DFT results

| formula | space group | case | theory | result | measured |
|---|---|---|---|---|---|
| Cs$_{3}$GdO$_{6}$Sb$_{2}$ | #164 | - | DFT-r2SCAN | net magnetic moment μ 0.58 μ_B/atom | - |
| B1 BrRb | - | - | DFT-HSE06 | calculated band gap E$_{g}$ 5.53 eV | band gap 7.2 eV (NaCl structure) |
| ClPmS | #14 | - | r²SCAN+rVV10 | electric field gradient V$_{zz}$ at S -0.98 ×10²¹ V/m²; EFG asymmetry (S) 0.94; S quadrupolar coupling constant C$_{Q}$ (absolute value) 1.65 MHz; highest NQR transition frequency for S 0.939 MHz; electric field gradient V$_{zz}$ at Cl -4.86 ×10²¹ V/m²; EFG asymmetry (Cl) 0.78 | - |
| RaMnSbF | P4/nmm | 121Sb Mössbauer spectrum | r²SCAN+rVV10 | Sb isomer shift relative to InSb 1.41 mm/s; nuclear quadrupole coupling constant of antimony 1.41 mm/s; electric field gradient V$_{zz}$ at Sb -3.22 ×10²¹ V/m²; EFG asymmetry (Sb) 0.00 | - |
| YMgAgGa | F-43m | - | DFT-r2SCAN | imaginary part of the interband dielectric function at 3 eV 16; imaginary part of the interband dielectric function at 5 eV 5.3 | - |
| MgRh2Ga2 | P4/mbm | - | DFT-r2SCAN | average Bader volume per Mg atom 6.3 Å^3; average Bader volume per Rh atom 20.4 Å^3; average Bader volume per Ga atom 13.9 Å^3 | - |
| Al$_{3}$Rh$_{2}$Ti | #123 | - | DFT-r2SCAN | rigidity modulus 95.4 GPa; elastic modulus 239 GPa; lateral contraction ratio ν 0.25; mass density 6.51 g/cm³; bulk modulus B 162 GPa; universal anisotropy 0.72 | - |
| Sr3In3Ga | C2/m | - | DFT-r2SCAN | Sr 4d PDOS at E$_{F}$ (states/eV/Sr atom) 0.32; In 5s PDOS at E$_{F}$ (states/eV/In atom) 0.022; In 5p PDOS at E$_{F}$ (states/eV/In atom) 0.43; Ga 4s PDOS at E$_{F}$ (states/eV/Ga atom) 0.009; Ga 4p PDOS at E$_{F}$ (states/eV/Ga atom) 0.26 | - |